Calculated properties

| crystal | symmetry | method | strongest IR peak position [1/cm] | absolute infrared intensity of the most intense band [km/mol] | infrared intensity sum [km/mol] | frequency of the highest polar LO mode [1/cm] |
|---|---|---|---|---|---|---|
| MnGa2Te3S | P1, No. 1 | r2SCAN+rVV10 and PBEsol+U | 314 | 414 | 1545 | 333 |
| C2H6N4NaO4P | C2/c, No. 15 | r2SCAN+rVV10 and r2SCAN | 1449 | 995 | 10610 | 3562 |
| barium cobalt oxide Ba2CoO4 | P21/c, No. 14 | r2SCAN+U and HSE06 | 632 | 693 | 4011 | 737 |
| Dy2CuGe4O12 | P-1 | r2SCAN and HSE06 | 759 | 2070 | 12093 | 905 |
| Sc2CrTeO8 | Cmmm | r2SCAN and HSE06 | 461 | 3211 | 16406 | 869 |
| Sr2FeSbO6 | C2/m, No. 12 | r2SCAN+U and HSE06 | 256 | 1374 | 9342 | 752 |
| Cd2Ge2AsP3 | C2, No. 5 | r2SCAN | 339 | 459 | 2175 | 385 |
| Ruddlesden-Popper SrLa2Al2O7 | - | r2SCAN | 436 | 3187 | 10315 | 807 |
| cubic CsPbCl3 | Pm-3m | r2SCAN+rVV10 and r2SCAN | 142 | 1361 | 1501 | 241 |
| rhodium vanadium oxide RhV3O9 | C2/c, No. 15 | r2SCAN | 788 | 5049 | 21874 | 1005 |
| Ca3Si8P14 | P21/c, No. 14 | r2SCAN | 488 | 821 | 8435 | 525 |
| CaLaAsTe | R3m | r2SCAN+rVV10 and r2SCAN | 165 | 812 | 1422 | 234 |
| barium gadolinium oxide BaGd2O4 | Pnma, No. 62 | PBEsol | 228 | 2060 | 6001 | 558 |
| K2Pb(SO4)2 | R-3m | r2SCAN | 1063 | 4473 | 7259 | 1169 |
| barium sulfide BaS3 | P-421m, No. 113 | r2SCAN+rVV10 and r2SCAN | 100 | 143 | 694 | 473 |
| Ca3AsP | P21/c, No. 14 | r2SCAN+rVV10 and r2SCAN | 278 | 501 | 2330 | 331 |
| Sr2LaGaO5 | Fmmm | r2SCAN | 654 | 843 | 6474 | 740 |
| Cu2InBSe4 | I-4, No. 82 | r2SCAN | 519 | 766 | 1608 | 531 |
| Y4N2Te2S | C2/m, No. 12 | r2SCAN | 569 | 3338 | 9151 | 671 |
| cesium lithium fluoride CsLiF2 | C2/c, No. 15 | r2SCAN | 487 | 206 | 878 | 588 |
| magnesium nickel manganese oxide Mg6NiMnO8 | P4/mmm, No. 123 | r2SCAN+U and HSE06 | 363 | 5139 | 9705 | 702 |
| AgSbO(SeO3)2 | Cmcm, No. 63 | r2SCAN+rVV10 and r2SCAN | 724 | 1968 | 7625 | 879 |
| tetragonal LaOF | P4/nmm, No. 129 | r2SCAN | 285 | 1173 | 1855 | 544 |
| potassium rhenium fluoride K2ReF6 | P-3m1, No. 164 | r2SCAN and HSE06 | 530 | 868 | 1725 | 602 |